First-principles data

Ni 2-atom cluster supported on TiN(111) with a complete NH layer occupying the next layer of N sites, lowest form found, unreacted with the surface
functional: r²SCAN+rVV10
remark: this method missed its lab check; rests on an intact structure that is metastable against reacting with the surface; an idealized termination
binding energy per atom against isolated adatoms (positive if bound): -0.46 eV
energy to detach one atom as an isolated adatom: -0.92 eV
energy per atom relative to the bulk metal: 2.34 eV
binding energy per atom against free atoms (positive if bound): 2.51 eV